First-principles data

Formula & Symmetry & Theory & Remark & Result \\
\hline
In3Al2GaP6 & No. 8 & GFN1-xTB (tight binding) & - & Voigt–Reuss–Hill shear modulus 31.05 GPa; Young's modulus (Voigt–Reuss–Hill average) 81.29 GPa; highest Γ-point phonon frequency of the simulation cell 392.3 cm⁻¹; mixing enthalpy with respect to Cm InGaP2 and Cm InAlP2 -18.45 meV/atom; Poisson's ratio ν_H in the Hill approximation 0.309; H_V (empirical estimate) 4.688 GPa \\
Mg3Y2Cu2 & No. 65 & PET-OMat-S (machine-learned potential) & - & Voigt–Reuss–Hill shear modulus 15.72 GPa; Young's modulus (Voigt–Reuss–Hill average) 42.58 GPa; Poisson's ratio ν_H in the Hill approximation 0.354; longitudinal sound speed in the polycrystalline material 4.177 km/s; polycrystalline transverse sound velocity 1.985 km/s; Debye temperature Θ_D from the average sound velocity 235.6 K \\
Ga2AlB2As5 & R3m & PET-OMAD-S (machine-learned potential) & - & Voigt–Reuss–Hill shear modulus 47.87 GPa; Young's modulus (Voigt–Reuss–Hill average) 120.6 GPa; elastic constant C11 147.1 GPa; elastic constant C12 49.19 GPa; elastic constant C13 43.36 GPa; elastic constant C33 188.9 GPa \\
V8Sn & No. 139 & PET-OMAD-S (machine-learned potential) & - & Voigt–Reuss–Hill shear modulus 46.22 GPa; Young's modulus (Voigt–Reuss–Hill average) 126.4 GPa; elastic constant C11 217.5 GPa; elastic constant C12 131.0 GPa; elastic constant C13 120.3 GPa; elastic constant C33 250.4 GPa \\
Fe2Pd8Au & No. 12 & EAM (force field) & - & Voigt–Reuss–Hill shear modulus 49.92 GPa; Young's modulus (Voigt–Reuss–Hill average) 137.7 GPa; Poisson's ratio ν_H in the Hill approximation 0.379; longitudinal sound speed in the polycrystalline material 4.584 km/s; polycrystalline transverse sound velocity 2.025 km/s; Debye temperature Θ_D from the average sound velocity 279.8 K \\
Zr2NbSi2 & P4/mbm & SevenNet-l3i5 (machine-learned potential) & - & Voigt–Reuss–Hill shear modulus 69.13 GPa; Young's modulus (Voigt–Reuss–Hill average) 179.6 GPa; elastic constant C11 234.3 GPa; elastic constant C12 121.6 GPa; elastic constant C13 104.0 GPa; elastic constant C33 217.2 GPa \\
CsTlO2 & No. 166 & MACE-MPA-0+D3(BJ) (machine-learned potential) & - & Voigt–Reuss–Hill shear modulus 21.22 GPa; Young's modulus (Voigt–Reuss–Hill average) 58.09 GPa; elastic constant C11 116.1 GPa; elastic constant C12 87.23 GPa; elastic constant C13 35.92 GPa; elastic constant C33 120.4 GPa \\
SrCa4O5 & No. 12 & rigid-ion Morse (force field) & - & Voigt–Reuss–Hill shear modulus 59.34 GPa; Young's modulus (Voigt–Reuss–Hill average) 150.4 GPa; Poisson's ratio ν_H in the Hill approximation 0.268; longitudinal sound speed in the polycrystalline material 6.993 km/s; polycrystalline transverse sound velocity 3.939 km/s; Debye temperature Θ_D from the average sound velocity 538.3 K \\
Sc2AlN3 & C2/m & MACE-MPA-0 (machine-learned potential) & - & Voigt–Reuss–Hill shear modulus 141.6 GPa; Young's modulus (Voigt–Reuss–Hill average) 350.4 GPa; Poisson's ratio ν_H in the Hill approximation 0.237; longitudinal sound speed in the polycrystalline material 9.911 km/s; polycrystalline transverse sound velocity 5.820 km/s; Debye temperature Θ_D from the average sound velocity 876.7 K \\
WMo2Ge4Si2 & No. 42 & MACE-MPA-0 (machine-learned potential) & - & Voigt–Reuss–Hill shear modulus 144.5 GPa; Young's modulus (Voigt–Reuss–Hill average) 342.1 GPa; Poisson's ratio ν_H in the Hill approximation 0.184; longitudinal sound speed in the polycrystalline material 6.453 km/s; polycrystalline transverse sound velocity 4.017 km/s; Debye temperature Θ_D from the average sound velocity 535.8 K \\
Hf6TiMoC6N2 & No. 44 & PET-OMat-S (machine-learned potential) & - & Voigt–Reuss–Hill shear modulus 170.4 GPa; Young's modulus (Voigt–Reuss–Hill average) 415.2 GPa; highest Γ-point phonon frequency of the simulation cell 695.0 cm⁻¹; Poisson's ratio ν_H in the Hill approximation 0.218; longitudinal sound speed in the polycrystalline material 6.384 km/s; polycrystalline transverse sound velocity 3.832 km/s \\
Ag2Cu3 & No. 166 & EAM (force field) & - & Voigt–Reuss–Hill shear modulus 47.76 GPa; Young's modulus (Voigt–Reuss–Hill average) 128.9 GPa; elastic constant C11 244.4 GPa; elastic constant C12 118.3 GPa; elastic constant C13 90.64 GPa; elastic constant C33 204.6 GPa \\
Zr4Ti2NbBi & No. 38 & PET-OMat-S (machine-learned potential) & - & Voigt–Reuss–Hill shear modulus 17.45 GPa; Young's modulus (Voigt–Reuss–Hill average) 49.28 GPa; highest Γ-point phonon frequency of the simulation cell 214.7 cm⁻¹; mixing enthalpy with respect to Amm2 Ti6NbBi and Amm2 Zr6NbBi 13.38 meV/atom; Poisson's ratio ν_H in the Hill approximation 0.412; longitudinal sound speed in the polycrystalline material 3.970 km/s \\
Si2Ge & No. 96 & GFN1-xTB (tight binding) & - & Voigt–Reuss–Hill shear modulus 38.54 GPa; Young's modulus (Voigt–Reuss–Hill average) 95.27 GPa; elastic constant C11 146.3 GPa; elastic constant C12 30.80 GPa; elastic constant C13 32.73 GPa; elastic constant C33 78.00 GPa \\
Lu4SO7 & Cm & r2SCAN & - & Voigt–Reuss–Hill shear modulus 51.33 GPa; Young's modulus (Voigt–Reuss–Hill average) 136.5 GPa; mixing enthalpy with respect to C2/m LuO2 and C2/m LuS2 210.2 meV/atom; Poisson's ratio ν_H in the Hill approximation 0.330; longitudinal sound speed in the polycrystalline material 4.802 km/s; polycrystalline transverse sound velocity 2.422 km/s \\
AlIn2N2P & No. 44 & MACE-MPA-0 (machine-learned potential) & - & Voigt–Reuss–Hill shear modulus 34.52 GPa; Young's modulus (Voigt–Reuss–Hill average) 92.98 GPa; Poisson's ratio ν_H in the Hill approximation 0.347; longitudinal sound speed in the polycrystalline material 5.330 km/s; polycrystalline transverse sound velocity 2.581 km/s; Debye temperature Θ_D from the average sound velocity 336.8 K \\
BaAu2SnSeS3 & P1 & PET-OMat-S (machine-learned potential) & - & Voigt–Reuss–Hill shear modulus 8.12 GPa; Young's modulus (Voigt–Reuss–Hill average) 21.88 GPa; highest Γ-point phonon frequency of the simulation cell 316.7 cm⁻¹; mixing enthalpy with respect to I222 BaAu2SnS4 and I222 BaAu2SnSe4 2.917 meV/atom; Poisson's ratio ν_H in the Hill approximation 0.348; longitudinal sound speed in the polycrystalline material 2.405 km/s \\
ZrMo3C2N2 & No. 12 & PET-OMat-S (machine-learned potential) & - & Voigt–Reuss–Hill shear modulus 154.2 GPa; Young's modulus (Voigt–Reuss–Hill average) 390.8 GPa; Poisson's ratio ν_H in the Hill approximation 0.268; longitudinal sound speed in the polycrystalline material 7.721 km/s; polycrystalline transverse sound velocity 4.350 km/s; Debye temperature Θ_D from the average sound velocity 648.1 K \\
BaCuCrTeS2 & No. 11 & SevenNet-0 (machine-learned potential) & - & Voigt–Reuss–Hill shear modulus 18.20 GPa; Young's modulus (Voigt–Reuss–Hill average) 48.47 GPa; highest Γ-point phonon frequency of the simulation cell 263.4 cm⁻¹; mixing enthalpy with respect to P21/m BaCuCrTe3 and P21/m BaCuCrS3 40.71 meV/atom; Poisson's ratio ν_H in the Hill approximation 0.331; longitudinal sound speed in the polycrystalline material 3.749 km/s \\
Hg2ZnTe3 & No. 119 & Stillinger-Weber (force field) & - & Voigt–Reuss–Hill shear modulus 15.85 GPa; Young's modulus (Voigt–Reuss–Hill average) 42.62 GPa; elastic constant C11 72.33 GPa; elastic constant C12 29.74 GPa; elastic constant C13 36.44 GPa; elastic constant C33 61.08 GPa \\
Fe4As4SbP3 & No. 8 & PET-OMat-S (machine-learned potential) & - & Voigt–Reuss–Hill shear modulus 100.3 GPa; Young's modulus (Voigt–Reuss–Hill average) 244.3 GPa; highest Γ-point phonon frequency of the simulation cell 400.1 cm⁻¹; mixing enthalpy with respect to P2/m FeAsP and P2/m FeAsSb -3.134 meV/atom; Poisson's ratio ν_H in the Hill approximation 0.218; longitudinal sound speed in the polycrystalline material 6.361 km/s \\
HfZrCN & P3m1 & PET-OMat-S (machine-learned potential) & - & Voigt–Reuss–Hill shear modulus 156.6 GPa; Young's modulus (Voigt–Reuss–Hill average) 383.9 GPa; elastic constant C11 442.1 GPa; elastic constant C12 128.1 GPa; elastic constant C13 135.5 GPa; elastic constant C33 417.4 GPa \\
V3WCo4Ge4 & No. 6 & MACE-MPA-0 (machine-learned potential) & - & Voigt–Reuss–Hill shear modulus 53.55 GPa; Young's modulus (Voigt–Reuss–Hill average) 147.9 GPa; highest Γ-point phonon frequency of the simulation cell 294.0 cm⁻¹; mixing enthalpy with respect to Pnma VCoGe and Pnma WCoGe 0.020 meV/atom; Poisson's ratio ν_H in the Hill approximation 0.381; longitudinal sound speed in the polycrystalline material 5.503 km/s \\
Al4Se3S3 & Cm & rVV10 & - & Voigt–Reuss–Hill shear modulus 19.79 GPa; Young's modulus (Voigt–Reuss–Hill average) 51.01 GPa; highest Γ-point phonon frequency of the simulation cell 460.4 cm⁻¹; mixing enthalpy with respect to Cmc21 Al2S3 and Cmc21 Al2Se3 15.05 meV/atom; Poisson's ratio ν_H in the Hill approximation 0.288 \\
AgCu2Zn3 & No. 123 & SevenNet-l3i5 (machine-learned potential) & doubtful: it relaxed to a cell whose proportions differ from the given one's by over 8% & Voigt–Reuss–Hill shear modulus 18.13 GPa; Young's modulus (Voigt–Reuss–Hill average) 51.56 GPa; elastic constant C11 142.3 GPa; elastic constant C12 97.27 GPa; elastic constant C13 101.2 GPa; elastic constant C33 114.3 GPa \\
CsRb4Br5 & Immm & PBEsol & - & Voigt–Reuss–Hill shear modulus 6.60 GPa; Young's modulus (Voigt–Reuss–Hill average) 17.03 GPa; Poisson's ratio ν_H in the Hill approximation 0.290; longitudinal sound speed in the polycrystalline material 2.523 km/s; polycrystalline transverse sound velocity 1.372 km/s \\
ZrPt4Hg2Au2 & Imm2 & MACE-MPA-0 (machine-learned potential) & - & Voigt–Reuss–Hill shear modulus 33.47 GPa; Young's modulus (Voigt–Reuss–Hill average) 94.10 GPa; highest Γ-point phonon frequency of the simulation cell 167.6 cm⁻¹; Poisson's ratio ν_H in the Hill approximation 0.406; longitudinal sound speed in the polycrystalline material 3.481 km/s; polycrystalline transverse sound velocity 1.386 km/s \\
Co8Al & I4/mmm & PET-OMat-S (machine-learned potential) & - & Voigt–Reuss–Hill shear modulus 84.29 GPa; Young's modulus (Voigt–Reuss–Hill average) 216.1 GPa; elastic constant C11 299.4 GPa; elastic constant C12 70.31 GPa; elastic constant C13 128.8 GPa; elastic constant C33 231.1 GPa \\
HgZnSeTe & P3m1 & Stillinger-Weber (force field) & - & Voigt–Reuss–Hill shear modulus 19.14 GPa; Young's modulus (Voigt–Reuss–Hill average) 51.25 GPa; elastic constant C11 76.57 GPa; elastic constant C12 40.51 GPa; elastic constant C13 38.93 GPa; elastic constant C33 88.35 GPa \\
MgHg2SSe2 & No. 1 & HSE06 & - & Voigt–Reuss–Hill shear modulus 17.14 GPa; Young's modulus (Voigt–Reuss–Hill average) 46.37 GPa; Poisson's ratio ν_H in the Hill approximation 0.353; longitudinal sound speed in the polycrystalline material 3.464 km/s; polycrystalline transverse sound velocity 1.653 km/s; Debye temperature Θ_D from the average sound velocity 184.1 K \\
ZrS2 & No. 227 & r2SCAN & - & Voigt–Reuss–Hill shear modulus 30.10 GPa; Young's modulus (Voigt–Reuss–Hill average) 73.67 GPa; elastic constant C11 72.67 GPa; elastic constant C12 30.35 GPa; elastic constant C44 38.12 GPa; Poisson's ratio ν_H in the Hill approximation 0.224 \\
Ag3Br3Cl2 & No. 8 & PET-OMat-S (machine-learned potential) & - & Voigt–Reuss–Hill shear modulus 5.93 GPa; Young's modulus (Voigt–Reuss–Hill average) 15.13 GPa; highest Γ-point phonon frequency of the simulation cell 239.4 cm⁻¹; mixing enthalpy with respect to C2/m Ag3Cl5 and C2/m Ag3Br5 1.619 meV/atom; Poisson's ratio ν_H in the Hill approximation 0.277; longitudinal sound speed in the polycrystalline material 2.073 km/s \\